DFT results

Compound & Case & Theory & Remark & Ir 4f7/2 binding energy (referenced to the Fermi level, calibrated to one measured line) [eV] & ΔBE(Ir 4f7/2) vs. the substrate peak [eV] \\
\hline
pristine Ir(111) & surface Ir atom (bonded to 9 Ir, and to W of the adsorbate; 0.3 Å above the adsorbate-free surface's top heavy atom) beside intact adsorbed WCl6, adsorption density 0.98 nm⁻² & PBEsol ΔSCF on r²SCAN+rVV10 geometries & its lab check passed, but had no case like this; at best metastable, as a reacted form is lower & 60.74 & -0.06 \\